Computed values

Task: estimate the PBEsol+D3(BJ) result for the (11-20) facet of AgIn₃ (P-6m2) (film 9.7 angstroms in thickness) (remark: doubtful: the cells may differ in a second way, such as a distortion that only some of them made, so their differences needn't come from the stated change).
Answer: work function 4.02 eV